Relaxed structures from a DFT study of an O vacancy near the interface of amorphous Al2O3 on bixbyite In2O3(001)

They can include metastable forms and reference structures, such as a clean host or a free molecule. Learned potentials proposed many of the starting structures, and made any amorphous part.

A periodic cell (Al44In48O137, charge +1, net moment 1 μB), relaxed in r2SCAN:
229
Lattice="10.1571 0 0 0 10.1571 0 0 0 26.5713" pbc="T T T"
O 6.557 4.017 0.121
O 1.943 4.537 0.191
O 3.853 9.404 0.32
In 2.626 7.722 0.935
In 0.083 4.937 1.039
In 7.866 2.667 1.149
In 7.584 7.713 1.143
In 0.195 9.796 1.077
In 2.705 2.806 1.179
In 5.297 5.394 1.188
In 5.25 0.525 1.255
O 9.299 1.212 2.101
O 1.174 6.412 2.133
O 6.295 9.067 2.13
O 4.194 4.003 2.223
O 3.979 6.761 2.297
O 1.705 9.132 2.412
O 3.637 1.321 2.528
O 8.751 4.122 2.484
O 6.753 6.294 2.502
O 9.057 8.624 2.464
O 6.485 1.705 2.625
O 1.369 3.613 2.64
In 7.814 0.097 3.326
In 2.644 5.221 3.302
In 9.982 2.662 3.673
In 0.473 7.738 3.652
In 5.501 7.722 3.651
In 4.904 2.658 3.753
In 2.655 0.138 3.978
In 7.783 5.207 4.044
O 4.001 8.703 4.749
O 1.348 1.696 4.833
O 6.437 3.658 4.825
O 9.101 6.791 4.804
O 8.742 1.252 4.868
O 3.651 4.126 4.904
O 1.729 6.337 4.879
O 6.785 9.166 4.851
O 6.317 6.422 5.231
O 1.25 9.097 5.21
O 4.093 1.315 5.273
O 9.21 4.017 5.26
In 0.156 0.486 6.218
In 2.689 2.693 6.223
In 7.781 2.682 6.221
In 5.222 4.883 6.231
In 0.16 5.57 6.221
In 2.676 7.764 6.209
In 7.756 7.764 6.205
In 5.233 9.951 6.197
O 6.341 1.349 7.183
O 1.276 4.042 7.221
O 4.108 6.428 7.202
O 9.191 9.109 7.184
O 3.65 9.193 7.548
O 1.725 1.272 7.591
O 9.124 1.723 7.647
O 6.809 4.117 7.563
O 8.745 6.357 7.56
O 6.421 8.741 7.627
O 4.032 3.651 7.678
O 1.351 6.811 7.657
In 7.766 0.156 8.396
In 2.698 5.237 8.435
In 4.877 7.784 8.745
In 0.512 2.694 8.762
In 5.591 2.702 8.768
In 9.968 7.785 8.758
In 2.698 0.163 9.104
In 7.787 5.244 9.088
O 6.438 6.83 9.845
O 6.822 1.284 9.942
O 4.039 1.736 9.943
O 9.146 3.671 9.881
O 1.345 8.758 9.916
O 1.737 4.126 10.006
O 3.655 6.375 9.98
O 8.745 9.22 9.952
O 6.392 4.064 10.321
O 9.218 6.437 10.339
O 4.106 9.152 10.327
O 1.274 1.363 10.374
In 5.233 0.532 11.304
In 2.698 2.684 11.346
In 7.825 2.717 11.273
In 0.174 4.892 11.305
In 5.285 5.62 11.278
In 2.704 7.823 11.303
In 7.76 7.793 11.277
In 0.141 9.995 11.314
O 4.164 4.048 12.193
O 6.315 9.14 12.234
O 9.223 1.382 12.4
O 1.267 6.438 12.351
O 6.462 1.813 12.62
O 6.842 6.373 12.623
O 8.808 4.125 12.666
O 4.056 6.895 12.697
O 9.128 8.762 12.675
O 1.7 9.19 12.727
O 1.423 3.66 12.809
O 3.649 1.336 12.867
In 7.713 0.148 13.417
In 2.781 5.284 13.386
In 4.981 2.78 13.804
In 0.448 7.746 13.825
In 10.023 2.758 13.942
In 5.544 7.783 13.91
In 7.939 5.34 14.167
In 2.59 0.117 14.29
O 4.073 4.462 14.858
O 7 9.002 14.879
O 6.762 3.605 15.029
O 9.004 6.989 14.954
O 4.174 9.082 15.019
O 1.075 1.417 15.129
O 8.699 1.145 15.221
O 5.804 1.312 15.188
O 2.066 6.255 15.224
O 6.226 6.253 15.29
O 9.414 4.217 15.391
O 1.202 8.899 15.589
Al 7.272 2.04 15.778
Al 7.974 8.063 15.927
Al 4.785 0.215 16.067
Al 10.132 0.202 16.119
Al 5.926 4.747 16.127
O 3.355 1.22 16.329
Al 3.128 4.975 16.297
O 1.685 3.92 16.445
Al 1.79 7.377 16.583
Al 1.915 2.119 16.794
Al 0.144 4.854 16.759
O 9.145 9.052 16.92
O 4.624 4.1 17.173
O 7.408 4.877 17.32
O 0.294 6.64 17.354
O 7.074 7.657 17.388
O 7.347 2.102 17.545
O 3.082 6.318 17.534
O 5.656 9.998 17.516
O 0.62 1.068 17.57
Al 8.007 3.54 18.379
O 9.793 4.031 18.35
Al 7.349 6.257 18.374
Al 9.648 8.052 18.363
O 2.393 2.82 18.538
Al 5.858 8.457 18.466
Al 4.126 3.223 18.606
Al 6.532 0.884 18.704
O 4.164 8.265 18.939
O 5.838 6.496 19.192
Al 2.553 8.792 19.238
Al 0.679 0.727 19.316
Al 3.814 6.438 19.265
O 4.991 1.825 19.377
O 8.664 6.903 19.421
Al 1.069 3.609 19.484
O 6.824 9.426 19.565
O 9.738 9.454 19.59
O 2.373 0.287 19.741
O 6.9 3.953 19.68
O 4.166 4.59 19.704
O 7.684 1.453 20.032
O 2.034 7.295 19.953
O 0.217 2.202 20.191
O 1.792 4.758 20.616
Al 5.841 5.285 20.601
Al 8.182 9.868 20.682
Al 3.936 1.017 20.786
Al 6.48 2.585 20.906
O 4.295 6.399 21.146
Al 8.443 6.818 21.247
Al 1.497 6.371 21.375
O 3.053 2.429 21.5
Al 3.573 4.219 21.488
O 5.544 1.224 21.732
Al 9.293 2.302 21.655
O 7.181 5.738 21.678
O 3.704 9.508 21.743
O 5.4 3.933 21.762
O 7.826 8.411 21.792
O 9.957 6.176 21.913
O 9.149 0.548 22.012
O 7.763 3.006 22.072
Al 3.974 7.749 22.222
O 0.208 3.409 22.563
O 2.303 7.339 22.674
O 1.447 0.946 22.938
Al 1.884 2.808 22.94
Al 6.878 4.224 23.091
O 2.803 4.449 23.077
Al 2.898 10.154 23.179
Al 10.128 0.053 23.409
Al 9.929 4.993 23.353
Al 6.902 8.31 23.365
Al 5.695 1.185 23.486
O 5.187 7.764 23.505
O 0.081 8.543 23.922
O 6.87 10.029 23.989
O 4.064 0.919 24.104
O 8.397 4.697 24.105
O 6.083 5.399 24.142
O 6.138 2.736 24.152
O 7.928 7.373 24.415
O 0.858 5.854 24.465
Al 1.717 7.632 24.455
O 2.5 9.275 24.592
O 1.669 3.014 24.7
O 9.454 1.027 24.777
Al 4.83 6.351 24.912
Al 2.41 4.797 25.03
Al 7.468 5.785 25.251
O 3.116 6.743 25.28
Al 7.894 0.338 25.396
Al 9.429 7.761 25.389
Al 0.438 2.182 25.618
Al 5.32 3.214 25.643
O 4.205 4.591 25.57
Al 3.196 0.41 25.74
O 6.034 6.743 26.275
O 0.875 8.031 26.285
O 8.594 9.131 26.31
O 4.215 1.947 26.428
O 1.563 1.077 26.543
O 6.898 1.18 26.51
O 8.786 6.322 26.512
O 9.566 3.184 26.567

A periodic cell (Al44In48O137, charge +2), relaxed in r2SCAN:
229
Lattice="10.1571 0 0 0 10.1571 0 0 0 26.5713" pbc="T T T"
O 9.555 3.135 -0.002
O 6.59 4.001 0.091
O 1.919 4.441 0.2
O 3.85 9.354 0.291
In 2.634 7.676 0.935
In 0.077 4.894 1.037
In 7.866 2.624 1.147
In 0.187 9.751 1.066
In 5.244 0.478 1.23
In 2.705 2.742 1.172
In 5.312 5.33 1.238
In 7.573 7.677 1.157
O 9.299 1.17 2.091
O 1.183 6.371 2.118
O 6.286 9.035 2.13
O 4.195 3.937 2.218
O 3.98 6.711 2.315
O 1.707 9.091 2.394
O 3.644 1.271 2.506
O 8.749 4.08 2.484
O 6.758 6.257 2.526
O 9.057 8.589 2.458
O 6.484 1.668 2.608
O 1.378 3.568 2.646
In 7.815 0.066 3.313
In 2.642 5.179 3.292
In 0.481 7.703 3.633
In 5.498 7.688 3.649
In 4.917 2.614 3.742
In 9.982 2.628 3.658
In 2.655 0.103 3.956
In 7.798 5.177 4.044
O 4.005 8.681 4.735
O 1.356 1.665 4.812
O 6.444 3.631 4.816
O 9.113 6.764 4.795
O 6.789 9.141 4.839
O 8.743 1.226 4.855
O 3.664 4.104 4.888
O 1.737 6.31 4.87
O 6.33 6.4 5.235
O 1.253 9.068 5.191
O 4.096 1.291 5.251
O 9.223 3.993 5.257
In 0.167 0.465 6.188
In 2.697 2.677 6.186
In 7.792 2.665 6.202
In 5.23 4.861 6.206
In 0.171 5.552 6.206
In 2.679 7.746 6.188
In 7.77 7.745 6.179
In 5.242 9.933 6.167
O 6.345 1.337 7.154
O 1.296 4.031 7.201
O 4.121 6.412 7.183
O 9.201 9.094 7.153
O 3.666 9.178 7.518
O 1.739 1.265 7.555
O 9.139 1.71 7.626
O 6.821 4.109 7.561
O 8.756 6.347 7.553
O 1.366 6.79 7.649
O 6.443 8.724 7.607
O 4.042 3.635 7.654
In 7.776 0.15 8.344
In 2.722 5.225 8.404
In 0.53 2.692 8.716
In 5.609 2.705 8.735
In 4.906 7.763 8.694
In 9.978 7.782 8.724
In 2.731 0.185 9.053
In 7.784 5.251 9.074
O 9.16 3.678 9.842
O 1.361 8.791 9.835
O 6.851 1.297 9.893
O 4.062 1.764 9.935
O 6.44 6.827 9.864
O 8.747 9.228 9.91
O 1.774 4.128 9.987
O 3.702 6.35 9.967
O 1.304 1.405 10.33
O 6.393 4.067 10.342
O 9.207 6.456 10.339
O 4.17 9.165 10.253
In 5.282 0.538 11.234
In 7.857 2.709 11.232
In 0.188 4.89 11.229
In 7.739 7.825 11.242
In 2.76 7.86 11.187
In 0.134 10.057 11.212
In 2.723 2.712 11.335
In 5.297 5.616 11.305
O 1.336 6.442 12.176
O 6.332 9.18 12.241
O 9.244 1.399 12.364
O 4.185 4.081 12.353
O 1.773 9.278 12.549
O 6.512 1.783 12.564
O 8.851 4.169 12.637
O 9.084 8.803 12.603
O 6.812 6.431 12.693
O 4.036 6.941 12.696
O 3.655 1.349 12.808
O 1.434 3.711 12.795
In 2.741 5.345 13.371
In 7.718 0.181 13.517
In 0.493 7.825 13.468
In 5.031 2.655 13.756
In 5.485 7.936 13.844
In 10.046 2.746 13.891
In 7.901 5.301 14.121
In 2.562 0.176 14.257
O 6.454 3.879 14.813
O 7.007 8.959 14.926
O 4.237 9.293 14.938
O 9.028 6.963 15.032
O 1.127 1.551 15.121
O 3.761 4.936 15.146
O 1.549 6.537 15.144
O 8.716 1.157 15.184
O 6.024 1.435 15.204
O 0.899 9.099 15.174
O 8.98 3.796 15.453
O 6.285 6.462 15.492
Al 7.468 2.457 15.724
Al 5.403 4.947 15.86
Al 7.597 7.697 15.92
Al 10.101 0.287 16.052
Al 4.896 0.37 16.058
Al 0.327 7.564 16.07
O 3.446 1.418 16.206
Al 2.452 5.453 16.286
O 1.326 4.062 16.425
Al 1.93 2.247 16.74
O 9.437 8.902 16.901
Al 9.784 4.707 16.987
O 5.203 3.966 17.221
O 8.004 4.886 17.444
O 0.731 1.022 17.538
O 7.443 2.144 17.459
O 0.026 6.532 17.472
O 5.7 9.975 17.539
O 3.2 6.11 17.653
O 7.407 7.641 17.694
O 2.499 2.912 18.435
Al 9.249 7.94 18.425
Al 4.226 3.417 18.475
Al 6.606 0.991 18.607
Al 8.076 3.366 18.617
O 9.863 3.802 18.574
Al 5.937 8.46 18.637
Al 7.367 5.954 18.655
O 4.21 8.308 19.094
Al 3.784 6.459 19.241
Al 0.742 0.625 19.276
O 5.075 2.005 19.332
O 5.855 6.617 19.299
Al 1.183 3.515 19.548
O 9.722 9.383 19.589
O 6.932 9.614 19.616
O 6.976 4.328 19.667
O 4.205 4.652 19.717
O 8.624 6.809 19.689
O 2.488 0.337 19.799
O 7.732 1.879 19.832
O 2.036 7.364 20.072
Al 2.936 8.844 20.108
O 0.363 2.05 20.257
Al 3.932 1.331 20.604
O 1.808 4.767 20.648
Al 5.786 5.365 20.705
Al 8.293 9.656 20.762
Al 6.429 2.661 20.881
O 4.251 6.292 21.306
O 2.992 2.536 21.445
Al 1.419 6.344 21.397
Al 8.412 6.709 21.443
Al 3.544 4.327 21.507
O 5.466 1.208 21.645
Al 9.271 2.28 21.583
O 5.378 3.905 21.754
O 3.597 9.194 21.764
O 7.078 5.737 21.885
O 7.8 8.335 21.881
O 9.077 0.527 21.992
O 9.933 6.085 22.037
O 7.735 2.996 22.051
Al 3.912 7.525 22.478
O 0.183 3.353 22.55
O 2.216 7.19 22.78
O 1.432 0.878 22.871
Al 1.865 2.783 22.925
Al 6.863 4.188 23.13
O 2.806 4.407 23.141
Al 2.858 10.066 23.14
Al 10.097 0.026 23.4
Al 5.664 1.137 23.423
Al 9.924 4.892 23.442
Al 6.866 8.231 23.453
O 5.168 7.677 23.663
O 0.026 8.512 23.925
O 4.035 0.841 24.018
O 6.83 9.982 23.976
O 6.106 2.667 24.124
O 8.377 4.601 24.164
O 6.047 5.288 24.246
O 7.897 7.268 24.46
Al 1.661 7.568 24.529
O 0.82 5.774 24.565
O 2.477 9.209 24.572
O 1.635 2.943 24.683
O 9.426 0.994 24.759
Al 4.82 6.268 25.027
Al 2.392 4.727 25.055
Al 7.45 5.659 25.342
O 3.096 6.696 25.343
Al 7.865 0.308 25.383
Al 9.384 7.709 25.404
Al 0.418 2.127 25.624
Al 5.325 3.176 25.629
O 4.179 4.533 25.646
Al 3.184 0.356 25.709
O 6.024 6.693 26.347
O 0.845 7.987 26.282
O 8.557 9.096 26.301
O 4.205 1.885 26.379
O 1.55 1.013 26.525
O 6.881 1.161 26.496
O 8.775 6.271 26.558

A periodic cell (Al44In48O137), relaxed in r2SCAN:
229
Lattice="10.1571 0 0 0 10.1571 0 0 0 26.5713" pbc="T T T"
O 9.572 3.176 -0.002
O 6.552 4.002 0.134
O 1.949 4.53 0.19
O 3.859 9.409 0.329
In 2.634 7.717 0.92
In 0.086 4.935 1.029
In 7.87 2.662 1.149
In 7.581 7.71 1.136
In 0.197 9.791 1.073
In 2.704 2.801 1.179
In 5.29 5.389 1.174
In 5.255 0.528 1.257
O 9.302 1.207 2.105
O 1.173 6.408 2.13
O 6.296 9.065 2.13
O 4.191 4.004 2.226
O 3.979 6.76 2.293
O 1.706 9.127 2.412
O 3.637 1.32 2.532
O 8.752 4.121 2.482
O 6.748 6.291 2.498
O 9.055 8.621 2.463
O 6.485 1.703 2.633
O 1.369 3.61 2.642
In 7.815 0.093 3.327
In 2.642 5.221 3.3
In 0.472 7.735 3.647
In 5.497 7.721 3.647
In 9.978 2.663 3.674
In 4.901 2.658 3.755
In 2.649 0.137 3.978
In 7.778 5.208 4.04
O 3.996 8.702 4.746
O 1.343 1.696 4.832
O 6.432 3.66 4.825
O 9.095 6.793 4.801
O 8.737 1.254 4.869
O 3.646 4.127 4.904
O 1.725 6.338 4.876
O 6.779 9.166 4.851
O 6.311 6.423 5.228
O 1.242 9.098 5.208
O 4.087 1.316 5.274
O 9.203 4.019 5.258
In 0.149 0.488 6.222
In 2.682 2.695 6.226
In 7.773 2.685 6.225
In 5.215 4.886 6.234
In 0.151 5.574 6.222
In 2.669 7.766 6.211
In 7.748 7.766 6.206
In 5.226 9.952 6.199
O 6.333 1.353 7.182
O 1.267 4.044 7.214
O 4.1 6.433 7.2
O 9.18 9.113 7.181
O 3.64 9.199 7.544
O 1.715 1.276 7.588
O 9.115 1.726 7.647
O 6.801 4.122 7.562
O 8.733 6.359 7.558
O 6.411 8.743 7.625
O 4.024 3.656 7.675
O 1.337 6.814 7.65
In 7.753 0.162 8.404
In 2.687 5.243 8.438
In 0.5 2.701 8.768
In 5.58 2.707 8.777
In 4.865 7.793 8.753
In 9.956 7.789 8.763
In 2.686 0.17 9.108
In 7.772 5.252 9.095
O 6.425 6.838 9.848
O 6.804 1.291 9.945
O 4.022 1.744 9.938
O 9.127 3.675 9.881
O 1.335 8.764 9.902
O 8.732 9.223 9.948
O 1.719 4.135 9.995
O 3.639 6.388 9.974
O 6.376 4.075 10.316
O 9.202 6.443 10.337
O 4.097 9.162 10.323
O 1.26 1.37 10.368
In 5.207 0.545 11.326
In 7.803 2.727 11.284
In 0.153 4.897 11.313
In 5.266 5.628 11.291
In 2.691 7.834 11.31
In 7.745 7.803 11.291
In 0.13 10.002 11.32
In 2.685 2.697 11.352
O 4.144 4.06 12.18
O 6.299 9.152 12.239
O 9.199 1.39 12.394
O 1.245 6.449 12.354
O 6.436 1.834 12.628
O 6.823 6.385 12.626
O 8.774 4.138 12.667
O 4.043 6.9 12.696
O 9.116 8.771 12.669
O 1.695 9.206 12.692
O 1.381 3.672 12.779
O 3.632 1.339 12.857
In 7.693 0.155 13.429
In 2.747 5.3 13.399
In 4.947 2.787 13.836
In 0.436 7.756 13.842
In 10.003 2.767 13.945
In 5.527 7.777 13.939
In 7.905 5.346 14.18
In 2.564 0.118 14.292
O 3.911 4.348 14.834
O 8.963 7.003 14.938
O 7.001 8.992 14.884
O 4.17 9.097 15.003
O 1.071 1.458 15.121
O 6.75 3.607 15.072
O 8.692 1.147 15.218
O 5.811 1.3 15.18
O 6.137 6.191 15.276
O 2.113 6.332 15.254
O 9.392 4.214 15.387
O 1.143 8.953 15.503
Al 7.267 2.037 15.789
Al 8.01 8.109 15.956
Al 4.778 0.216 16.066
Al 10.142 0.216 16.118
Al 6.01 4.749 16.235
O 3.35 1.226 16.304
Al 3.109 4.989 16.299
O 1.66 3.931 16.458
Al 1.773 7.418 16.678
Al 1.917 2.138 16.782
Al 0.117 4.833 16.772
O 9.165 9.072 16.945
O 4.649 4.091 17.159
O 0.243 6.577 17.297
O 7.466 4.903 17.372
O 7.042 7.659 17.352
O 5.655 10.005 17.512
O 0.626 1.098 17.566
O 7.344 2.114 17.552
O 3.071 6.25 17.591
Al 8.023 3.529 18.419
O 9.801 4.004 18.38
Al 7.436 6.329 18.386
Al 9.856 8.094 18.365
O 2.42 2.821 18.535
Al 5.849 8.45 18.466
Al 4.149 3.23 18.605
Al 6.534 0.882 18.705
O 4.163 8.239 18.917
Al 2.472 8.726 19.021
O 5.921 6.508 19.224
Al 0.729 0.708 19.309
Al 3.798 6.443 19.299
O 5.002 1.823 19.375
O 8.752 6.959 19.422
Al 1.094 3.593 19.489
O 6.817 9.432 19.566
O 9.736 9.5 19.623
O 2.42 0.225 19.708
O 6.897 3.93 19.698
O 4.196 4.587 19.716
O 7.701 1.459 20.029
O 2.121 7.27 20
O 0.263 2.18 20.209
O 1.814 4.732 20.64
Al 5.874 5.288 20.599
Al 3.917 0.969 20.75
Al 8.201 9.866 20.662
Al 6.483 2.571 20.911
O 4.348 6.387 21.167
Al 8.477 6.827 21.233
Al 1.528 6.359 21.381
O 3.069 2.405 21.504
Al 3.601 4.199 21.492
Al 9.302 2.289 21.644
O 5.546 1.214 21.726
O 7.23 5.725 21.68
O 5.424 3.933 21.778
O 7.836 8.409 21.79
O 3.73 9.51 21.778
O 9.984 6.178 21.92
O 9.139 0.547 22.031
O 7.775 2.993 22.078
Al 3.983 7.753 22.201
O 0.215 3.399 22.569
O 2.33 7.316 22.698
O 1.453 0.938 22.949
Al 1.893 2.797 22.931
Al 6.896 4.227 23.078
O 2.827 4.428 23.088
Al 2.912 0 23.188
Al 9.943 4.989 23.345
Al 10.131 0.048 23.405
Al 6.907 8.307 23.351
Al 5.697 1.182 23.475
O 5.192 7.754 23.509
O 0.095 8.537 23.925
O 6.867 10.023 23.993
O 4.072 0.923 24.122
O 8.413 4.699 24.108
O 6.095 5.39 24.146
O 6.151 2.724 24.158
O 7.934 7.379 24.414
O 0.875 5.842 24.471
Al 1.734 7.628 24.452
O 2.506 9.277 24.603
O 1.678 3.002 24.7
O 9.46 1.014 24.788
Al 4.841 6.363 24.896
Al 2.418 4.779 25.023
Al 7.481 5.791 25.238
O 3.129 6.755 25.309
Al 7.893 0.332 25.392
Al 9.436 7.762 25.386
Al 0.442 2.175 25.614
Al 5.325 3.213 25.636
O 4.212 4.593 25.573
Al 3.203 0.411 25.743
O 6.043 6.742 26.273
O 0.873 8.032 26.294
O 8.595 9.126 26.311
O 4.222 1.951 26.438
O 6.91 1.166 26.522
O 8.793 6.32 26.509
O 1.568 1.077 26.552

A periodic cell (Al44In48O137, charge +2), relaxed in r2SCAN:
229
Lattice="10.1571 0 0 0 10.1571 0 0 0 26.5713" pbc="T T T"
O 6.579 4.019 0.082
O 1.926 4.487 0.193
O 3.844 9.372 0.296
In 0.078 4.918 1.044
In 2.62 7.708 0.96
In 7.865 2.651 1.145
In 0.184 9.782 1.075
In 5.243 0.5 1.235
In 2.707 2.775 1.177
In 5.317 5.357 1.231
In 7.58 7.699 1.157
O 9.294 1.198 2.09
O 1.178 6.397 2.128
O 6.287 9.054 2.126
O 4.198 3.964 2.218
O 3.981 6.734 2.309
O 1.701 9.121 2.406
O 3.641 1.294 2.512
O 8.748 4.104 2.482
O 6.76 6.279 2.52
O 9.057 8.612 2.458
O 6.482 1.689 2.602
O 1.373 3.593 2.641
In 7.812 0.087 3.323
In 2.644 5.199 3.306
In 9.984 2.647 3.672
In 0.476 7.724 3.653
In 5.503 7.708 3.66
In 4.914 2.634 3.752
In 2.658 0.124 3.976
In 7.794 5.192 4.054
O 4.005 8.694 4.748
O 1.355 1.684 4.829
O 6.445 3.641 4.821
O 9.108 6.78 4.804
O 6.789 9.154 4.847
O 8.746 1.24 4.861
O 3.661 4.112 4.898
O 1.735 6.325 4.878
O 6.328 6.41 5.237
O 1.255 9.084 5.205
O 4.099 1.302 5.264
O 9.222 4.005 5.26
In 0.165 0.476 6.212
In 2.698 2.684 6.215
In 7.791 2.671 6.218
In 5.23 4.872 6.226
In 0.171 5.56 6.221
In 2.684 7.754 6.207
In 7.766 7.755 6.202
In 5.242 9.943 6.194
O 6.349 1.341 7.18
O 1.292 4.036 7.218
O 4.12 6.421 7.2
O 9.201 9.101 7.178
O 3.662 9.185 7.547
O 1.738 1.264 7.585
O 9.136 1.714 7.642
O 6.821 4.112 7.561
O 8.759 6.353 7.559
O 6.434 8.734 7.625
O 4.043 3.642 7.673
O 1.364 6.804 7.66
In 7.777 0.15 8.386
In 2.716 5.232 8.428
In 0.528 2.687 8.749
In 4.892 7.779 8.737
In 5.607 2.701 8.76
In 9.982 7.783 8.751
In 2.72 0.167 9.094
In 7.801 5.241 9.079
O 6.842 1.285 9.936
O 4.061 1.74 9.946
O 9.167 3.672 9.865
O 6.455 6.832 9.851
O 1.361 8.764 9.913
O 8.76 9.219 9.945
O 1.763 4.122 10.004
O 3.674 6.371 9.979
O 6.411 4.063 10.323
O 9.227 6.439 10.34
O 4.129 9.159 10.325
O 1.298 1.365 10.368
In 5.262 0.54 11.294
In 2.718 2.682 11.341
In 7.852 2.711 11.254
In 0.201 4.895 11.276
In 5.306 5.623 11.268
In 2.723 7.835 11.283
In 7.778 7.795 11.269
In 0.155 10.001 11.293
O 4.184 4.056 12.201
O 6.346 9.151 12.227
O 1.29 6.451 12.319
O 9.251 1.382 12.382
O 6.494 1.819 12.624
O 8.856 4.116 12.639
O 6.844 6.372 12.651
O 4.074 6.921 12.69
O 9.141 8.774 12.667
O 1.716 9.201 12.742
O 1.463 3.663 12.819
O 3.68 1.36 12.877
In 2.801 5.304 13.346
In 7.745 0.159 13.424
In 5.018 2.813 13.788
In 0.468 7.765 13.789
In 10.059 2.743 13.925
In 5.562 7.83 13.871
In 8.018 5.336 14.121
In 2.631 0.13 14.287
O 4.205 4.659 14.845
O 9.052 6.98 14.905
O 6.996 9.033 14.889
O 6.768 3.693 14.98
O 4.212 9.118 15.003
O 1.114 1.405 15.139
O 8.732 1.222 15.181
O 5.829 1.377 15.215
O 2.001 6.213 15.177
O 9.434 4.189 15.39
O 6.403 6.458 15.419
Al 7.31 2.123 15.74
O 1.265 8.886 15.653
Al 7.883 7.932 15.872
Al 4.836 0.227 16.071
Al 10.143 0.207 16.106
Al 5.938 4.866 16.063
Al 3.137 5.041 16.251
O 3.419 1.258 16.354
O 1.732 3.933 16.448
Al 1.688 7.327 16.51
Al 1.95 2.111 16.795
Al 0.151 4.856 16.752
O 9.107 9.086 16.788
O 4.636 4.239 17.137
O 7.426 4.866 17.282
O 0.228 6.676 17.36
O 7.362 2.102 17.514
O 3.011 6.425 17.483
O 5.692 9.92 17.522
O 0.686 1.018 17.577
O 7.39 7.642 17.602
Al 8.031 3.525 18.345
O 9.812 4.009 18.329
Al 9.247 8.055 18.281
O 2.419 2.829 18.548
Al 4.122 3.344 18.525
Al 7.36 6.095 18.517
Al 5.891 8.405 18.558
Al 6.557 0.879 18.663
O 4.164 8.304 19.055
Al 3.675 6.501 19.216
O 5.817 6.561 19.197
Al 0.681 0.677 19.314
O 5.021 1.97 19.295
Al 1.066 3.596 19.485
O 8.662 6.803 19.543
O 9.67 9.438 19.525
O 6.959 4.106 19.64
O 4.112 4.693 19.638
O 6.831 9.456 19.597
O 2.417 0.357 19.846
O 7.656 1.51 20
O 2.033 7.378 20.016
Al 2.923 8.877 20.111
O 0.211 2.175 20.171
Al 3.887 1.351 20.632
O 1.739 4.821 20.576
Al 5.782 5.344 20.616
Al 8.186 9.86 20.698
Al 6.458 2.639 20.849
O 4.24 6.311 21.244
Al 8.4 6.796 21.325
O 2.963 2.587 21.436
Al 1.389 6.386 21.372
Al 3.524 4.364 21.482
O 5.414 1.239 21.65
Al 9.271 2.308 21.633
O 5.355 3.924 21.679
O 7.095 5.757 21.742
O 3.603 9.22 21.744
O 7.802 8.411 21.82
O 9.142 0.552 21.993
O 7.725 3.01 22.04
O 9.899 6.151 21.985
Al 3.924 7.536 22.446
O 0.187 3.402 22.55
O 2.212 7.236 22.729
O 1.461 0.916 22.868
Al 1.867 2.827 22.93
Al 6.851 4.221 23.093
O 2.783 4.467 23.102
Al 2.877 10.085 23.144
Al 10.123 0.048 23.4
Al 5.66 1.173 23.421
Al 9.903 4.961 23.404
Al 6.886 8.288 23.401
O 5.182 7.727 23.617
O 0.044 8.537 23.924
O 6.848 10.034 23.949
O 4.045 0.859 24.031
O 6.085 2.721 24.098
O 8.361 4.649 24.119
O 6.048 5.356 24.172
O 7.902 7.323 24.429
O 0.809 5.818 24.529
Al 1.66 7.595 24.509
O 2.48 9.231 24.568
O 1.654 2.983 24.683
O 9.443 1.026 24.752
Al 2.395 4.777 25.047
Al 4.821 6.292 25
Al 7.444 5.72 25.297
O 3.095 6.703 25.28
Al 7.876 0.341 25.372
Al 9.389 7.742 25.397
Al 0.429 2.164 25.62
Al 5.322 3.186 25.632
O 4.189 4.555 25.608
Al 3.181 0.377 25.717
O 6.025 6.71 26.317
O 0.855 8.008 26.279
O 8.564 9.129 26.295
O 4.201 1.906 26.384
O 1.551 1.042 26.521
O 6.874 1.197 26.472
O 8.77 6.304 26.53
O 9.557 3.169 26.559
